Relaxed structures from a DFT study of Sn on Ga's site at the Ga core of the perfect 60° dislocation in GaAs (F-43m)

They can include metastable forms and reference structures, such as a clean host or a free molecule. Learned potentials proposed many of the starting structures, and made any amorphous part.

The defect in the dipole's cell (As288Ga287Sn, charge +1), relaxed in r2SCAN:
576
Lattice="18.9511 -19.7375 -0.8986 22.6495 19.7375 0.508 0 0 16.0337" pbc="T T T"
As 24.817 -0.431 -0.229
As 23.007 -3.71 0.013
Ga 18.334 -2.881 -0.002
Ga 25.306 -2.867 0.021
Ga 23.178 -6.173 0.143
As 16.099 -3.756 0.086
As 20.652 -16.858 0.212
Ga 23.033 -16.025 0.208
As 23.193 -13.559 0.237
As 25.607 -10.277 0.231
Ga 20.93 -9.453 0.224
As 20.873 -6.993 0.164
As 27.954 -6.923 0.208
Ga 16.269 -6.195 0.224
As 30.33 -3.435 0.195
Ga 16.132 -16.029 0.272
As 16.28 -13.577 0.329
Ga 25.557 -12.769 0.253
Ga 18.585 -12.739 0.267
As 18.626 -10.284 0.268
Ga 27.952 -9.446 0.272
Ga 30.292 -5.999 0.279
Ga 14.072 -9.477 0.388
As 14.013 -7.057 0.392
Ga 11.646 -3.019 0.419
As 11.139 -0.644 0.388
As 11.787 -10.284 0.514
Ga 32.855 -2.72 0.538
Ga 9.476 -6.369 0.623
As 7.163 -7.048 0.728
As 9.472 -3.988 0.747
As 40.438 -0.435 0.669
As 33.505 -0.307 0.747
Ga 35.923 0.457 0.704
As 36.466 2.875 0.842
Ga 5.175 -2.857 0.878
Ga 32.134 3.986 1.021
Ga 34.447 7.05 0.965
As 5.714 -0.441 1.075
Ga 8.139 0.328 1.069
Ga 1.212 0.445 1.051
As 8.825 2.741 1.139
As 29.902 3.116 1.146
As 32.132 6.371 1.065
Ga 27.56 7.079 1.243
Ga 29.814 10.283 1.167
Ga 11.357 3.443 1.265
As 11.315 5.996 1.251
Ga 13.65 6.913 1.327
As 13.657 9.437 1.278
As 27.522 9.498 1.26
Ga 25.334 13.589 1.342
Ga 25.439 3.748 1.413
As 18.404 6.149 1.407
As 25.312 6.191 1.354
Ga 20.708 6.98 1.403
As 20.669 9.442 1.377
Ga 16.002 10.255 1.352
Ga 22.973 10.28 1.352
As 16.069 12.746 1.365
As 23.029 12.737 1.382
Ga 18.43 13.549 1.399
As 25.507 16.04 1.423
As 14.445 -0.547 1.543
As 16.25 2.831 1.461
As 23.207 2.862 1.503
Ga 18.551 3.683 1.49
As 18.639 16.015 1.476
Ga 21.015 16.867 1.473
As 21.359 -0.442 1.749
Ga 16.672 0.383 1.667
Ga 23.611 0.424 1.732
As 28.271 -0.351 1.774
As 19.516 -3.719 2.025
Ga 21.788 -2.882 1.987
As 26.599 -3.656 2.062
Ga 14.932 -2.931 2.073
Ga 28.937 -2.763 2.127
Ga 30.263 0.912 2.072
Ga 19.545 -16.02 2.224
Ga 22.044 -12.734 2.242
As 22.095 -10.269 2.23
Ga 24.424 -9.455 2.225
As 17.421 -7.014 2.229
As 24.388 -6.978 2.161
Ga 19.698 -6.172 2.16
Ga 26.711 -6.137 2.188
As 17.206 -16.88 2.262
As 19.714 -13.563 2.264
Ga 15.185 -12.726 2.348
As 29.118 -10.322 2.294
Ga 17.486 -9.459 2.277
As 31.474 -6.889 2.31
As 15.202 -10.293 2.377
Ga 12.872 -6.264 2.414
As 12.75 -3.852 2.402
Ga 10.641 -9.518 2.541
Ga 33.849 -6.127 2.457
As 34.018 -3.639 2.517
As 10.615 -7.121 2.6
Ga 36.457 -2.857 2.576
As 36.976 -0.429 2.691
Ga 39.363 0.426 2.681
Ga 6.075 -6.207 2.756
Ga 8.463 -3.096 2.794
Ga 32.564 0.741 2.797
As 6.161 -3.777 2.857
Ga 35.465 3.796 2.867
As 35.543 6.216 2.946
As 2.278 -0.415 3.049
As 33.173 3.092 2.985
As 9.052 -0.729 3.096
Ga 4.658 0.436 3.078
As 5.21 2.863 3.108
Ga 7.657 3.618 3.138
Ga 30.995 7.123 3.093
As 30.965 9.522 3.149
Ga 28.756 3.91 3.168
As 7.762 6.11 3.162
As 28.717 6.315 3.229
Ga 10.14 6.884 3.234
As 12.667 2.701 3.307
As 24.112 9.457 3.349
Ga 12.485 10.312 3.259
Ga 26.393 10.307 3.28
As 26.426 12.742 3.33
Ga 13.145 0.23 3.425
As 26.594 2.919 3.422
Ga 14.986 3.63 3.422
As 14.878 6.118 3.355
As 21.881 6.16 3.412
Ga 17.205 6.959 3.398
Ga 24.158 7.009 3.362
As 17.181 9.437 3.365
Ga 19.509 10.259 3.381
As 19.574 12.726 3.402
Ga 21.904 13.563 3.396
Ga 24.442 16.89 3.443
As 19.763 2.856 3.519
Ga 22.034 3.705 3.492
As 22.106 16.02 3.466
As 17.896 -0.448 3.718
Ga 20.153 0.41 3.711
Ga 27.033 0.504 3.722
As 24.817 -0.431 3.778
As 23.011 -3.71 4.019
Ga 18.333 -2.881 4.006
Ga 25.312 -2.867 4.02
Ga 23.178 -6.173 4.149
As 16.099 -3.756 4.095
As 20.651 -16.859 4.22
Ga 23.032 -16.025 4.216
As 23.193 -13.559 4.245
As 25.608 -10.276 4.239
Ga 20.93 -9.453 4.231
As 20.874 -6.993 4.172
As 27.956 -6.921 4.214
Ga 16.269 -6.195 4.233
As 30.334 -3.433 4.194
Ga 16.129 -16.031 4.278
As 16.28 -13.579 4.337
Ga 25.557 -12.768 4.26
Ga 18.585 -12.739 4.275
As 18.626 -10.285 4.276
Ga 27.952 -9.443 4.279
Ga 30.293 -5.992 4.28
Ga 14.072 -9.478 4.396
As 14.013 -7.058 4.4
Ga 11.646 -3.019 4.428
As 11.139 -0.644 4.397
As 11.787 -10.286 4.522
Ga 32.87 -2.731 4.503
Ga 9.476 -6.369 4.632
As 7.162 -7.048 4.736
As 40.434 -0.436 4.674
As 33.504 -0.313 4.749
Ga 35.917 0.453 4.704
As 9.472 -3.988 4.756
As 36.465 2.872 4.849
Ga 5.176 -2.857 4.887
Ga 32.137 3.977 5.02
Ga 34.446 7.048 4.971
As 5.715 -0.441 5.083
Ga 8.14 0.329 5.077
Ga 1.208 0.444 5.058
As 8.825 2.742 5.148
As 32.133 6.363 5.071
As 29.902 3.115 5.153
Ga 27.56 7.079 5.25
Ga 29.814 10.284 5.175
Ga 11.358 3.445 5.273
As 11.315 5.998 5.258
Ga 13.65 6.916 5.334
As 13.656 9.441 5.283
As 27.522 9.498 5.268
Ga 25.438 3.749 5.418
As 18.405 6.148 5.415
As 25.311 6.192 5.362
Ga 20.709 6.98 5.412
As 20.669 9.442 5.385
Ga 16 10.265 5.357
Ga 22.973 10.28 5.361
As 23.029 12.736 5.391
As 16.064 12.757 5.362
Ga 18.425 13.555 5.406
Ga 25.334 13.588 5.351
As 25.509 16.039 5.431
As 16.251 2.831 5.47
As 23.206 2.862 5.511
Ga 18.551 3.682 5.499
As 18.626 16.02 5.469
Ga 21.003 16.866 5.476
As 14.445 -0.547 5.551
Ga 16.672 0.383 5.675
Ga 23.61 0.424 5.736
As 21.358 -0.442 5.756
As 28.268 -0.351 5.777
As 19.516 -3.719 6.032
Ga 21.788 -2.882 5.991
As 26.597 -3.657 6.068
Ga 14.932 -2.931 6.081
Ga 28.934 -2.763 6.114
Ga 30.263 0.909 6.073
Ga 19.545 -16.02 6.232
Ga 22.044 -12.734 6.25
As 22.095 -10.269 6.238
Ga 24.424 -9.455 6.232
As 17.421 -7.015 6.237
As 24.387 -6.979 6.169
Ga 19.698 -6.173 6.167
Ga 26.711 -6.137 6.191
As 17.206 -16.88 6.268
As 19.714 -13.563 6.272
As 29.118 -10.322 6.301
Ga 17.486 -9.459 6.285
As 31.473 -6.889 6.313
Ga 15.185 -12.726 6.355
As 15.202 -10.293 6.385
Ga 12.872 -6.264 6.423
As 12.75 -3.852 6.411
Ga 10.641 -9.518 6.549
Ga 33.849 -6.127 6.458
As 34.018 -3.639 6.504
As 10.615 -7.122 6.608
Ga 36.457 -2.856 6.576
As 36.978 -0.429 6.693
Ga 39.364 0.426 6.686
Ga 6.075 -6.207 6.765
Ga 8.463 -3.096 6.802
Ga 32.566 0.739 6.792
As 6.161 -3.777 6.866
Ga 35.465 3.796 6.871
As 33.173 3.09 6.991
As 35.542 6.216 6.953
As 9.052 -0.729 7.104
As 2.278 -0.415 7.055
Ga 4.658 0.436 7.085
As 5.21 2.864 7.116
Ga 7.657 3.618 7.146
Ga 30.995 7.122 7.097
Ga 28.755 3.911 7.171
As 7.762 6.11 7.17
As 28.717 6.316 7.236
Ga 10.14 6.884 7.242
As 30.965 9.521 7.156
As 12.667 2.701 7.315
Ga 12.485 10.312 7.265
Ga 26.393 10.307 7.288
As 26.426 12.742 7.338
Ga 13.145 0.23 7.433
As 26.592 2.922 7.428
Ga 14.986 3.63 7.43
As 14.878 6.118 7.361
As 21.881 6.16 7.421
Ga 17.205 6.959 7.405
Ga 24.158 7.009 7.37
As 17.181 9.437 7.366
As 24.112 9.457 7.357
Ga 19.509 10.259 7.389
As 19.574 12.727 7.405
Ga 21.904 13.563 7.404
Ga 24.441 16.89 7.449
As 19.763 2.856 7.528
Ga 22.034 3.704 7.5
As 22.105 16.021 7.467
As 17.896 -0.448 7.727
Ga 20.153 0.41 7.719
Ga 27.026 0.509 7.718
As 24.813 -0.431 7.784
As 23.006 -3.711 8.025
Ga 18.334 -2.881 8.014
Ga 25.304 -2.867 8.02
As 16.099 -3.756 8.103
As 20.652 -16.858 8.227
Ga 23.033 -16.025 8.224
As 25.607 -10.277 8.247
Ga 20.929 -9.454 8.239
As 20.873 -6.994 8.18
As 27.954 -6.924 8.22
Ga 16.269 -6.195 8.241
Ga 23.177 -6.174 8.156
As 30.327 -3.436 8.192
Ga 16.132 -16.03 8.285
As 16.28 -13.578 8.345
As 23.193 -13.559 8.253
Ga 25.557 -12.769 8.268
Ga 18.585 -12.739 8.283
As 18.626 -10.285 8.284
Ga 27.952 -9.447 8.286
Ga 30.291 -5.999 8.281
Ga 14.072 -9.478 8.404
As 14.013 -7.057 8.409
Ga 11.646 -3.019 8.436
As 11.139 -0.645 8.405
As 11.787 -10.284 8.53
Ga 32.854 -2.72 8.469
Ga 9.476 -6.369 8.64
As 7.162 -7.048 8.744
As 40.438 -0.434 8.679
Ga 35.924 0.456 8.703
As 9.472 -3.988 8.764
As 33.509 -0.313 8.75
Ga 5.174 -2.857 8.895
As 36.466 2.874 8.854
Ga 32.136 3.984 9.021
Ga 34.447 7.05 8.978
As 5.714 -0.441 9.091
Ga 8.14 0.328 9.086
Ga 1.212 0.445 9.065
As 32.132 6.369 9.078
As 8.825 2.741 9.156
As 29.898 3.126 9.161
Ga 29.814 10.283 9.183
Ga 11.357 3.443 9.281
As 11.315 5.996 9.266
Ga 13.65 6.913 9.342
Ga 27.56 7.079 9.258
As 13.657 9.437 9.288
As 27.522 9.497 9.276
Ga 25.439 3.747 9.428
As 18.404 6.149 9.423
As 25.312 6.191 9.371
Ga 20.709 6.98 9.42
As 20.669 9.442 9.393
Ga 16.002 10.255 9.361
Ga 22.973 10.28 9.369
As 16.069 12.746 9.359
As 23.029 12.737 9.398
Ga 18.43 13.55 9.413
Ga 25.334 13.589 9.359
As 25.507 16.04 9.438
As 16.25 2.831 9.478
As 23.206 2.862 9.52
Ga 18.551 3.683 9.507
As 18.637 16.016 9.464
Ga 21.014 16.867 9.481
As 14.445 -0.547 9.56
Ga 16.672 0.383 9.684
Ga 23.61 0.424 9.745
As 21.358 -0.442 9.765
As 28.256 -0.34 9.78
As 19.516 -3.719 10.041
Ga 21.788 -2.882 10.001
As 26.577 -3.663 10.073
Ga 14.932 -2.931 10.089
Ga 28.894 -2.751 10.077
Ga 30.252 0.917 10.062
Ga 19.549 -16.018 10.24
As 22.094 -10.269 10.246
Ga 24.423 -9.458 10.241
As 17.421 -7.014 10.245
As 24.384 -6.981 10.177
Ga 19.698 -6.172 10.176
Ga 26.708 -6.145 10.196
As 17.209 -16.875 10.276
As 19.715 -13.561 10.28
Ga 22.045 -12.734 10.258
As 29.116 -10.326 10.309
Ga 17.487 -9.459 10.293
As 31.471 -6.901 10.316
Ga 15.187 -12.724 10.363
As 15.202 -10.292 10.393
Ga 12.872 -6.264 10.431
As 12.75 -3.852 10.419
As 34.076 -3.679 10.423
Ga 33.854 -6.176 10.462
Ga 10.641 -9.518 10.557
As 10.615 -7.121 10.617
Ga 36.514 -2.849 10.582
As 36.987 -0.42 10.695
Ga 39.378 0.432 10.693
Ga 6.075 -6.207 10.773
Ga 8.463 -3.096 10.81
Ga 32.557 0.765 10.766
As 6.16 -3.777 10.874
Ga 35.468 3.801 10.874
As 33.172 3.107 10.997
As 35.543 6.219 10.961
As 9.052 -0.73 11.113
As 2.278 -0.415 11.064
Ga 4.658 0.436 11.094
As 5.21 2.863 11.124
Ga 30.995 7.123 11.106
Ga 7.657 3.616 11.155
Ga 28.754 3.913 11.184
As 7.761 6.108 11.179
As 28.717 6.318 11.246
Ga 10.14 6.88 11.25
As 30.965 9.522 11.165
As 12.667 2.701 11.323
Ga 12.485 10.298 11.273
Ga 26.393 10.307 11.297
As 26.426 12.742 11.346
Ga 13.145 0.23 11.442
As 26.593 2.919 11.44
Ga 14.986 3.63 11.439
As 14.877 6.117 11.37
As 21.881 6.16 11.429
Ga 17.205 6.959 11.414
Ga 24.158 7.008 11.379
As 17.18 9.438 11.377
As 24.112 9.457 11.366
Ga 19.509 10.258 11.398
As 19.575 12.726 11.415
Ga 21.906 13.563 11.412
As 19.763 2.857 11.537
Ga 22.034 3.704 11.509
As 22.105 16.021 11.477
Ga 24.442 16.89 11.458
As 17.896 -0.448 11.736
Ga 20.154 0.41 11.728
Ga 27.027 0.505 11.739
As 24.813 -0.431 11.796
As 23.008 -3.711 12.037
Ga 18.334 -2.881 12.023
Ga 25.306 -2.864 12.039
As 16.099 -3.756 12.112
As 20.652 -16.858 12.236
Ga 23.033 -16.026 12.233
Ga 20.93 -9.453 12.248
As 20.874 -6.993 12.189
As 27.938 -6.937 12.231
Ga 16.269 -6.195 12.249
Ga 23.178 -6.174 12.167
As 30.196 -3.49 12.203
Ga 16.14 -16.023 12.295
As 23.192 -13.56 12.262
Ga 25.555 -12.773 12.277
Ga 18.588 -12.737 12.292
As 18.626 -10.283 12.293
As 25.603 -10.281 12.256
Ga 27.947 -9.46 12.296
Ga 30.283 -6.064 12.299
As 16.282 -13.573 12.354
Ga 14.072 -9.478 12.413
As 14.013 -7.057 12.417
Ga 11.645 -3.019 12.445
As 11.139 -0.644 12.413
As 11.787 -10.285 12.539
Sn 32.829 -2.733 12.525
Ga 9.476 -6.369 12.648
As 40.438 -0.433 12.691
Ga 35.981 0.476 12.721
As 7.162 -7.048 12.753
As 9.472 -3.988 12.772
As 33.516 -0.182 12.772
Ga 5.175 -2.857 12.903
As 36.47 2.894 12.865
Ga 32.135 3.983 13.038
Ga 34.447 7.049 12.988
As 5.714 -0.442 13.1
Ga 8.14 0.328 13.094
Ga 1.213 0.445 13.075
As 32.132 6.368 13.088
As 8.825 2.741 13.164
As 29.9 3.122 13.171
Ga 29.814 10.284 13.192
Ga 11.358 3.443 13.29
As 11.315 5.996 13.275
Ga 27.56 7.08 13.268
As 13.656 9.437 13.3
As 27.522 9.498 13.285
Ga 25.439 3.748 13.439
As 18.404 6.149 13.432
As 25.312 6.191 13.379
Ga 13.65 6.912 13.351
Ga 20.709 6.98 13.428
As 20.669 9.442 13.402
Ga 16.002 10.254 13.374
Ga 22.973 10.28 13.377
As 16.07 12.749 13.379
As 23.029 12.737 13.407
Ga 18.433 13.548 13.423
Ga 25.334 13.589 13.367
As 25.507 16.04 13.447
As 16.25 2.831 13.486
As 23.207 2.862 13.529
Ga 18.551 3.683 13.516
As 18.639 16.014 13.486
Ga 21.018 16.868 13.493
As 14.445 -0.547 13.568
Ga 16.673 0.383 13.692
As 21.359 -0.442 13.774
As 28.266 -0.348 13.801
Ga 23.611 0.424 13.759
As 19.516 -3.719 14.05
Ga 21.789 -2.881 14.012
As 26.582 -3.661 14.092
Ga 14.932 -2.931 14.098
Ga 30.251 0.922 14.096
Ga 19.549 -16.018 14.249
As 24.385 -6.98 14.187
Ga 19.698 -6.172 14.185
Ga 26.708 -6.143 14.217
Ga 28.905 -2.753 14.189
As 17.21 -16.875 14.287
As 19.715 -13.561 14.289
Ga 22.045 -12.734 14.267
As 22.094 -10.269 14.255
As 29.115 -10.326 14.32
Ga 17.487 -9.458 14.303
Ga 24.423 -9.457 14.251
As 17.421 -7.014 14.254
As 31.471 -6.901 14.342
Ga 15.187 -12.724 14.373
As 15.202 -10.292 14.402
Ga 12.872 -6.264 14.439
As 12.75 -3.852 14.428
Ga 33.855 -6.173 14.485
Ga 10.641 -9.518 14.566
As 10.615 -7.121 14.625
As 34.077 -3.68 14.635
Ga 36.519 -2.848 14.606
As 36.988 -0.419 14.723
Ga 39.378 0.432 14.707
Ga 6.075 -6.207 14.782
Ga 8.463 -3.096 14.819
As 6.16 -3.777 14.882
Ga 32.539 0.771 14.86
Ga 35.469 3.801 14.896
As 33.171 3.112 15.015
As 35.543 6.22 14.971
As 9.051 -0.73 15.121
As 2.278 -0.415 15.074
Ga 4.658 0.436 15.103
As 5.21 2.863 15.133
Ga 30.996 7.123 15.117
Ga 7.657 3.616 15.163
Ga 28.755 3.913 15.196
As 7.761 6.108 15.188
As 30.965 9.522 15.173
As 12.667 2.7 15.332
As 28.717 6.318 15.255
Ga 10.139 6.88 15.259
Ga 12.485 10.297 15.286
Ga 26.393 10.307 15.305
As 26.594 2.92 15.449
Ga 14.986 3.63 15.448
As 14.877 6.117 15.38
As 21.881 6.16 15.438
Ga 17.205 6.959 15.423
Ga 24.158 7.009 15.387
As 17.18 9.438 15.388
As 24.112 9.457 15.374
Ga 19.509 10.258 15.406
As 19.575 12.725 15.426
As 26.426 12.742 15.355
Ga 21.906 13.563 15.421
Ga 13.146 0.229 15.45
As 19.763 2.857 15.545
Ga 22.034 3.704 15.518
As 22.105 16.021 15.489
Ga 24.442 16.89 15.467
As 17.896 -0.448 15.744
Ga 20.154 0.41 15.737
Ga 27.032 0.507 15.756
